Calculated properties

| crystal | space group | method | result |
|---|---|---|---|
| GeTaSe4 | C2/m | r2SCAN+rVV10 | Ta quadrupolar coupling constant CQ (absolute value) 744 MHz; position of the highest-frequency peak in the tantalum NQR spectrum 159 MHz |
| LaIrZn2 | R3m | r²SCAN | mean Bader atomic volume of lanthanum 23.5 Å3; mean Bader atomic volume of iridium 26.1 Å3; mean Bader atomic volume of zinc 16.8 Å3 |